DFT results

Crystal & Symmetry & Theory & D_calc [g/cc] & E_hull (compound itself excluded from the hull) [meV atom⁻¹] & N(E_F) [per eV per atom] \\
\hline
Ni3In & P63/mmc & r²SCAN & 9.52 & 51 & 0.65 \\